First-principles data

We ran r²SCAN on tetragonal RhTi (remark: the magnetic order is undecided) and found that its largest atom-resolved magnetic moment is 0.28 Bohr magnetons, its saturation magnetization is 0.00 T, its abs(P(E$_{F}$)) is 0.0 % and its energy by which FM order is favored over the best competing order is -2 meV per magnetic atom.

When Eu2Cu4As5 (space group I4/mmm) is calculated with r²SCAN, the largest atom-resolved magnetic moment is 6.67 Bohr magnetons, the saturation magnetization is 0.00 T, the abs(P(E$_{F}$)) is 0.0 % and the energy by which FM order is favored over the best competing order is -22 meV per magnetic atom.

We ran r²SCAN on Fe$_{2}$CaSi$_{2}$ (space group I4/mmm) and found that its largest atom-resolved magnetic moment is 2.35 Bohr magnetons, its saturation magnetization is 0.00 T, its abs(P(E$_{F}$)) is 0.0 % and its energy by which FM order is favored over the best competing order is -7 meV per magnetic atom.

When Ca$_{5}$Sb$_{3}$ (space group P6$_{3}$/mcm) is calculated with GGA-PBE, the largest atom-resolved magnetic moment is 0.06 Bohr magnetons, the saturation magnetization is 0.04 T, the abs(P(E$_{F}$)) is 24 % and the energy by which FM order is favored over the best competing order is 9 meV per magnetic atom.

We ran r2SCAN+rVV10 on YNaSi (space group Cmcm) and found that its largest atom-resolved magnetic moment is 0.06 Bohr magnetons, its saturation magnetization is 0.03 T and its abs(P(E$_{F}$)) is 2 %.

We ran r²SCAN on VTa$_{2}$B$_{6}$ (space group R$\bar{3}$m) and found that its largest atom-resolved magnetic moment is 1.08 Bohr magnetons, its saturation magnetization is 0.00 T, its abs(P(E$_{F}$)) is 0.0 % and its energy by which FM order is favored over the best competing order is -46.2 meV per magnetic atom.

We ran r²SCAN on Ti$_{4}$YLuSi$_{2}$ (space group Amm2) and found that its largest atom-resolved magnetic moment is 0.54 Bohr magnetons, its saturation magnetization is 0.00 T and its abs(P(E$_{F}$)) is 0.0 %.

We ran r²SCAN on UCoGe3 (space group I4mm) and found that its largest atom-resolved magnetic moment is 2.45 Bohr magnetons, its saturation magnetization is 0.00 T, its abs(P(E$_{F}$)) is 0.0 % and its energy by which FM order is favored over the best competing order is -16 meV per magnetic atom.

We ran r²SCAN on Li2NiO2 (space group P-3m1) and found that its largest atom-resolved magnetic moment is 1.63 Bohr magnetons, its saturation magnetization is 0.00 T and its energy by which FM order is favored over the best competing order is -1 meV per magnetic atom.

We ran r²SCAN on CuCa$_{2}$Si (space group Amm2) and found that its largest atom-resolved magnetic moment is 0.01 Bohr magnetons, its saturation magnetization is 0.01 T and its abs(P(E$_{F}$)) is 7 %.

We ran r2SCAN+rVV10 on GeRu2Mo4Se8 (space group P-1) (remark: the magnetic order is undecided) and found that its largest atom-resolved magnetic moment is 0.11 Bohr magnetons, its saturation magnetization is 0.03 T, its abs(P(E$_{F}$)) is 7 % and its energy by which FM order is favored over the best competing order is 1.4 meV per magnetic atom.

When Ni$_{2}$KS$_{2}$ (space group I4/mmm) is calculated with GGA-PBE, the largest atom-resolved magnetic moment is 0.61 Bohr magnetons, the saturation magnetization is 0.00 T, the abs(P(E$_{F}$)) is 0.0 % and the energy by which FM order is favored over the best competing order is -8 meV per magnetic atom.